| Formula | Symmetry | System | Method | Remark | Result |
|---|---|---|---|---|---|
| monoclinic zirconium oxide | #14 | Sc_Zr-C_O associate, charge 0, spin 1/2, on the O site with 3 Zr at a mean 2.09 Å, about C1 symmetry, nucleus: Sc with 6 O at 2.07 to 2.26 Å and 1 C at 2.30 Å, part of the defect, 2.3 Å from the atom with the most spin | PBEsol on HSE06 geometries | this charge is never the stable one | spin-up minus spin-down electron count in the atom's Voronoi cell 0.038 electrons |
| rutile tin(IV) oxide | #136 | v_O-S_O associate, minimum-energy geometry along the jump path | hybrid DFT (HSE06) | a rival form or path lies close; not checked against measurements | minimum eigenvalue of the elastic dipole tensor P(q = +2), electron chemical potential at the VBM (positive for a defect that expands the host) 11.2 eV; elastic dipole tensor, middle principal component, q = +2, EF at VBM, positive if the defect expands the lattice 15.3 eV; largest elastic dipole eigenvalue at charge +2, Fermi energy at the valence-band maximum (positive if the lattice expands) 23.2 eV |
| reaction Ir(C2H4)2(acac)* → Ir(C2H4)2* + acac* on Ir(211) precovered with 4.4 Al per nm² | - | 1.82 nm² cell, acac: acetylacetonate | optB88-vdW//rev-vdW-DF2 | the same calculation in rev-vdW-DF2 missed its lab check on clean surfaces' barriers; the barrier may be far too high, as the path may not begin at the reactant's lowest pose; no saddle was found on the path; the clean surface's value is doubtful | coverage-induced shift of the proposed path's energy maximum (vs. clean surface, gas-phase reference) 0.00 eV |
| a-HfO2 with F coverage of 6.7 nm⁻² | - | surface Hf atom (bonded to 5 F and O, and to O of the adsorbate; 1.8 Å below the adsorbate-free surface's top heavy atom) beside intact adsorbed H2O2, adsorbate coverage of 0.84 per nm² | r2SCAN on r2SCAN+rVV10 geometries | one small patch, and a learned potential made the glass; the surface is metastable, as it has a lower form; a bond of the surface opens | ground-state Bader charge of Hf 2.75 e; Bader charge of Hf with the core hole (hole charge included) 2.95 e |
| third intermediate in the aqueous cleavage of the Si-O bond of Si(OH)3-OAs(OH)2 (a cluster model of arsenic-doped oxide) by HF with HCl | - | 3 further explicit waters, etchant at 1 mol/L, its parts already together, associative path; at this point: adduct | ωB97M-V/SMD//B3LYP-D4 | - | WBI of the Si–O bond to the leaving group 0.41; intrinsic atomic orbital partial charge on the central silicon atom 1.92 e; IAO partial charge of the leaving oxygen atom -0.78 e; WBI(Si–F, new bond) 0.52 |
| TiO2(101) (anatase, clean surface) | - | Si atom (bonded to 2 H and 2 Cl) of intact adsorbed SiH2Cl2, adsorbate coverage of 0.86 per nm² | r2SCAN ΔSCF on r2SCAN+rVV10 geometries | not checked against measurements; at best metastable, as a reacted form is lower | chemical shift of the silicon 2p3/2 binding energy relative to Si with 2 H and 2 Cl neighbours in SiH2Cl2 vapour -0.47 eV; ΔE_initial(Si 2p3/2) relative to Si bonded to 2 H and 2 Cl in SiH2Cl2(g) 0.75 eV; screening part of the silicon 2p3/2 core-level shift measured from Si with 2 H and 2 Cl bonded neighbours in SiH2Cl2 vapour -1.22 eV |
| uncovered (100) face of Si0.5Ge0.5, reconstructed into asymmetric dimers with primitive (2×2) periodicity | - | O atom (bonded to O, and to Ge of the surface) of intact adsorbed O2, adsorbate coverage of 0.82 per nm² | r2SCAN ΔSCF on r2SCAN+rVV10 geometries | not checked against measurements; one random arrangement of the alloy; at best metastable, as a reacted form is lower | initial-state part of BE(O 1s) − BE(1s of O bonded to 2 H in H2O gas) 1.23 eV |
| β-gallia | - | point defect P_O, 4-fold Ga-coordinated O site, mean distance 2.01 Å, total magnetic moment 1 μB for q = +4 and 0 μB for q = +3 | HISS | it has rearranged away from the named sites; one charge is never the lowest (negative U); the same atoms are lower as another defect; an unsure charge correction; one vibration describes it poorly; such barriers missed their lab check, and real ones can be far lower | classical electron trapping barrier from configuration-coordinate potential energy curves, defect charge +4 before capture 0.71 eV; Marcus activation energy for electron capture by the defect in charge state +4 0.34 eV |
| bare wurtzite ZnO(10-10) | - | ordered monolayer of the phosphonic acid C12H24F3O3P (R-PO(OH)2 → RPO3H* + H*, R = 12,12,12-trifluorododecyl, H* on a surface anion), 2.98 molecules per nm², 1 per cell | rev-vdW-DF2 | this kind of calculation missed its lab check; such changes were mostly too negative | work function change upon coating (vacuum level shift, no band bending) 0.09 eV |
| cobalt monosilicide | #198 | B trapped at a vacancy of Co, B coordinated by 3 Co and 4 Si, vacancy formation energy included, B referenced to α-rhombohedral boron and removed Co to elemental Co | DFT (r2SCAN) | not checked against measurements | E_sol (no ZPE) 3.78 eV |
| alpha-aluminium oxide | - | N_O-Mg_Al associate, charge 0, spin 1, about C1 symmetry, nucleus: Al with 5 O at 1.83 to 1.96 Å and 1 N at 1.93 Å, 1.93 Å from the atom with the most spin | hybrid DFT (HSE06) | the isotropic part lacks core polarization | aluminum-27 A-tensor principal value closest to zero -12.9 MHz; intermediate-magnitude principal value of the ²⁷Al hyperfine tensor -19.1 MHz; largest-magnitude principal component of A(²⁷Al) -19.1 MHz |
| LaCu2Si2 | #139 | - | RPBE + Boltzmann transport | the same calculation in r2SCAN missed its lab check | a-axis electron mean free path at 295 K, ρλ/ρph 13.6 nm; c-axis electron mean free path at 295 K, ρλ/ρph 12.4 nm; current-weighted electron mean free path along the a axis at 295 K 14.4 nm; current-weighted electron mean free path along the c axis at 295 K 13.4 nm |
| wurtzite gallium mononitride | #186 | F_i-B_Ga associate, charge 0, spin 1/2, about Cs symmetry, nucleus: Ga with 4 N at 1.90 to 1.96 Å, 4.41 Å from the atom with the most spin, mean of 2 alike | hybrid DFT (HSE06) | the isotropic part lacks core polarization | gallium-69 hyperfine parameter along the principal axis of weakest coupling 18.5 MHz; intermediate-magnitude principal value of the ⁶⁹Ga hyperfine tensor 18.5 MHz; gallium-69 hyperfine parameter along the principal axis of strongest coupling 28.3 MHz |
| CO2* → CO* + O* over Mo(321) with a CO precoverage of 9.0 per nm² | - | surface cell area 1.11 nm² | RPBE//rev-vdW-DF2 | not checked against measurements; the layer rearranges into a higher form than its reference, and a lower one may exist; the surface itself rearranges; the layer rearranges into a lower form than its reference; the layer has a lower arrangement that the search missed; the search may have missed a lower arrangement of the layer | reaction energy with each species adsorbed separately -0.09 eV |
| α-cristobalite SiO2(101) with a single-silanol density of 4.9 nm⁻² | - | band of the Si-O stretch of O bonded to Al and Si (mixed with the Al-O stretch of O bonded to Al and Si; one mode per cell) at the reacting site after the step O-SiMe3* + AlMe3 → O-AlMe2* + SiMe4 (earlier: SiMe3(NMe2) binds at O-H and loses NMe2 as HNMe2), cell area 1.6 nm² | DFT-PBEsol | such values missed their lab check in r2SCAN+rVV10; the product may have lower forms | ω_harm 1067 cm^-1 |
| zincblende gallium(III) antimonide | - | point defect Ti_Ga, overall spin moment 1 μB when the defect charge is 0, 2 μB when it is -1 | DFT (r2SCAN) | such values missed their lab check | emission FWHM at 0 K for hole capture in charge state -1 0.06 eV |
| gas-phase reaction BBr3 + CH3CH2OH → BBr2OCH2CH3 + HBr | - | - | ωB97X-D3(BJ) | - | r(B–Br) of the reacting bond in the first reactant 1.89 Å; Mayer bond order (MBO) of the reactive B–Br bond in the first reactant 1.38; Hirshfeld charge of B in the first reactant 0.09 e; r(H-O) for the reacting bond of reactant 2 0.96 Å; second-reactant Mayer bond order for the H–O bond that undergoes reaction 0.98 |
| zinc-blende GaAs | F-43m | Sn on Ga's site next to a vacancy of Ga, net spin 2 μB at charge 0 and 1 μB at charge -1 | DD-r2SCAN | such values missed their lab check | emission FWHM at 0 K for hole capture in charge state -1 0.08 eV |
| second intermediate in W–O bond cleavage of WO2(OH)-OWO2OH (WO3 cluster model) by HF in water | - | 3 further explicit waters, etchant at 1 mol/L, a path on which the metal first binds the new group; at this point: with the bond whole and a new group other than water on the metal | ωB97M-V/SMD//B3LYP-D4 | - | WBI of the W–O bond to the leaving group 0.24; intrinsic atomic orbital partial charge on the central tungsten atom 2.10 e; IAO partial charge of the leaving oxygen atom -0.83 e; WBI(W–F, new bond) 0.59 |
| a 5-atom Bi cluster on Rh(111) | - | lowest form found, unreacted with the surface | DFT-PBEsol | the same calculation in r2SCAN+rVV10 missed its lab check; a larger cell may hold a lower, longer shape | island binding energy per atom with respect to well-separated adatoms (> 0 if bound) -0.06 eV; dissociation energy for loss of one atom as an isolated adatom -0.20 eV; cohesive energy per atom of the adsorbed cluster, including its bonding to the surface, vs. free atoms (positive = bound) 4.59 eV; ΔE of fission into supported clusters of size 3 and 2 -0.31 eV |
| amorphous multicomponent oxide with In, Ga and Zn cations in a mole ratio of 1:1:4 | - | Zn atom (bonded to 4 O at 1.92 to 2.05 Å) (the higher in coupling of 2 such), no defects, quench #5 | LAK on r2SCAN geometries | such values missed their lab check; a learned potential made the glass | ⁶⁷Zn quadrupole coupling C_Q (eQV_zz/h) 13.9 MHz |
| amorphous multicomponent oxide with In, Ga and Zn cations in a mole ratio of 2:3:1 | - | In atom (bonded to 5 O; 3.56 Å from the defect) at interstitial H (charge -1; as H on metal; nearest metals In at 1.8 Å, In at 2.1 Å, Ga at 2.7 Å, Ga at 2.8 Å and In at 3.2 Å) | HSE06 on r2SCAN geometries | such values missed their lab check, which had only other elements; a learned potential made the glass; the structure isn't a minimum in HSE06; usually not the lowest form at this charge; includes a lasting rearrangement of the glass | ¹¹⁵In NQCC (C_Q) 218 MHz |
| Ir single adatom on one-layer MoS2, 3% biaxial stretch | - | - | transition-state theory on rev-vdW-DF2 | the same calculation in r2SCAN+rVV10 missed its lab check on barriers; the prefactor is assumed, and may be tenfold off | Γ_hop per path in the easiest direction at 25 °C 940 s⁻¹; Γ_hop per path in the easiest direction at 100 °C 110000 s⁻¹; Γ_hop per path in the easiest direction at 250 °C 2.8e+07 s⁻¹; Γ_hop per path in the easiest direction at 400 °C 6.3e+08 s⁻¹ |
| InGaZnO4 | P2/m | Os on Ga's site, Ga and Zn ordered in rows, charge 0, spin 3/2, about Cs symmetry | DD-PBE0 on HSE06 geometries | - | combined contribution of all gallium atoms to the net spin magnetisation 0.03 electrons; combined contribution of all indium atoms to the net spin magnetisation 0.01 electrons; combined contribution of all oxygen atoms to the net spin magnetisation 0.68 electrons; combined contribution of all osmium atoms to the net spin magnetisation 2.20 electrons; combined contribution of all zinc atoms to the net spin magnetisation 0.07 electrons |